Calculated properties

| Formula | Space group | experimental value | Functional | Remark | Energy of formation [eV per atom] |
|---|---|---|---|---|---|
| V6PtMg | Pm-3 | - | MACE-MPA-0 (machine-learned potential) | - | -0.01 |
| ZrTiN | Cmmm | - | HSE06 hybrid DFT | - | -1.35 |
| TaIrSi | F-43m | - | WC | - | -0.72 |
| Mg3Cd2ZnSe6 | P-4m2 | - | SCAN+rVV10 | doubtful: it includes the strain energy of another functional's geometry | -1.05 |
| ordered InP0.25As0.25Sb0.5 | R3m | - | r2SCAN meta-GGA | - | -0.27 |
| Ti3Sn2S5Se5 | P3m1 | - | rVV10 | - | -0.87 |
| Al3InNP3 | Cm | - | DFT (PBEsol) | - | -0.52 |
| CdAs2 | I4122 | formation enthalpy -4.2 kcal/mol (298 K) | PET-MAD-S 1.6 (machine-learned potential) | - | -0.14 |
| In2AlPTe3 | Cm | - | HSE06 hybrid DFT | - | -0.44 |
| NaAgLiRhH6 | P3m1 | - | DFT (PBEsol) | - | -0.24 |
| Rb3KH4 | Pm-3m | - | DFT (PBEsol) | - | -0.19 |
| V3S2 | I4/mmm | - | HSE06+D3(BJ) | doubtful: it relaxed to a cell whose proportions differ from the given one's by over 8% | -0.94 |